First-principles data

formula; symmetry; case; functional; remark; result
InSiSe3(10-13) slab; P-31m; terminated by Se over Se, half a plane of Si, Se, In, Se and Se; r²SCAN+rVV10; -; direction-averaged surface stress (tensile positive) 0.2 N/m
NaCu(SO4)F(110) slab; C2/c; terminated by O over Na; r²SCAN; -; surface energy σ 0.38 J/m²
SrAgAsO4; Cmcm; point defect Li_Sr; r²SCAN with HSE06 band edges; further charges may be stable; "(0/-) CTL above the VBM 1.31 eV; (0/-) CTL below the CBM 1.81 eV"
Ba2Ga6O11; Pnnm; interstitial Ga; HSE06; -; "(3+/+) CTL above the VBM 2.80 eV; (3+/+) CTL below the CBM 1.74 eV; (+/0) CTL above the VBM 4.17 eV; (+/0) CTL below the CBM 0.37 eV"